Simulation summary

At the TM level, a substitutional phosphorus impurity at the nitrogen site (P_N) (site 2 of 5) in Zr3Ti5N8 (space group F222) (1 in 16) (remark: doubtful: it includes the strain energy of another functional's geometry) shows a substitution energy E_sub of 3.5 eV.
According to GGA-PBEsol, In substituting for Mg in MgPtCu4 (space group F-43m) (1 in 4) (remark: doubtful) has a substitution energy E_sub of 0.7 eV.